DFT results

compound, symmetry, method, result
MoRuCo, P63/mmc, vdW-DF2, calculated energy gap 0.00 eV
Ir₂GeB₂, I4/mmm, SCAN, density of states within about 0.2 eV of the Fermi energy 0.343 states/eV per atom